1. trigonal Ga$_{5}$AlN$_{4}$P$_{2}$ in #143, point defect Ge$_{\mathrm{N}}$ (next to 1 Al and 3 Ga), 1 out of 12: WC (remark: doubtful) total spin moment per cell 0.395 Bohr magnetons, maximum spin magnetic moment on a single atom 0.041 Bohr magnetons
2. tetragonal RbKMg$_{2}$H$_{6}$ in #123, point defect v$_{\mathrm{H}}$ (q = 0) (site 2 of 3), supercell of 40 atoms: r2SCAN total spin moment per cell 1 Bohr magnetons, maximum spin magnetic moment on a single atom 0.027 Bohr magnetons
3. antifluorite Mg$_{2}$Ge, point defect Ta$_{\mathrm{Mg}}$, 1 out of 32: PBEsol (remark: doubtful: the moment doesn't fit the electron count, so bands are partly filled on this k-mesh) total spin moment per cell 0.778 Bohr magnetons, maximum spin magnetic moment on a single atom 0.269 Bohr magnetons
4. AlHfNbO6 in P42nm, N substituting for O (site 1 of 3), 4.17% N: SOGGA total spin moment per cell 1 Bohr magnetons, maximum spin magnetic moment on a single atom 0.518 Bohr magnetons
5. monoclinic Rb$_{3}$FeO$_{3}$ in #12, point defect Sn$_{\mathrm{Fe}}$, 1 out of 6: r2SCAN total spin moment per cell 4 Bohr magnetons, maximum spin magnetic moment on a single atom 3.683 Bohr magnetons
6. monoclinic MgZn$_{3}$SSe$_{3}$ in #8, point defect Sb$_{\mathrm{Mg}}$, 1 out of 4: PBEsol (remark: doubtful) total spin moment per cell 0.152 Bohr magnetons, maximum spin magnetic moment on a single atom 0.046 Bohr magnetons
7. cubic KSrRhH$_{6}$ in #216, point defect Ru$_{\mathrm{Rh}}$, 1 out of 8: PBEsol+SOC (remark: doubtful) total spin moment per cell 0.329 Bohr magnetons, maximum spin magnetic moment on a single atom 0.298 Bohr magnetons, maximum absolute site-resolved orbital moment m$_{orb}$ 0.511 Bohr magnetons
8. tetragonal GeS$_{2}$ in #122, point defect Zn$_{\mathrm{Ge}}$, 1 out of 10: r2SCAN total spin moment per cell 2 Bohr magnetons, maximum spin magnetic moment on a single atom 0.241 Bohr magnetons